Computed values

| Compound | Space group | Case | Method | Remark | Result |
|---|---|---|---|---|---|
| BaLa2Zn3 | P4/mmm | (110) slab, slab thickness = 5.3 Å | DFT (PBEsol) | - | calculated band gap 0.00 eV |
| Pt2Ni5 | C2/m | (100) slab, slab thickness = 7.9 Å | DFT (PBEsol) | - | net magnetic moment 0.64 μB per atom |
| SiSb2Te4 | R-3m | sheet, 2 layers | hybrid DFT (HSE06) | - | mean electron effective mass 0.08 electron masses |
| ScZrRuIn | P4mm | (110) surface, 11.4 Å film | DFT (PBEsol) | - | work function 4.17 eV |
| K2NaRhH6 | P-3m1 | barium substituting for potassium, substituted fraction x = 1/12 | DFT (r2SCAN) | - | substitution energy -0.11 eV |
| CdC4N2H4Cl2 | C2/m | Te substituting for Cl, 1 in 4 | DFT (LDA) | doubtful | substitution energy 3.32 eV |
| Sr3V2O8 | C2 | (100) slab, slab thickness = 13.1 Å | BLYP | - | ionization potential 5.06 eV |
| Mg2Pd2In3 | C2/m | (110) slab, slab thickness = 7.8 Å | SCAN+rVV10 | - | density of states within about 0.2 eV of the Fermi level 0.389 states/eV per atom |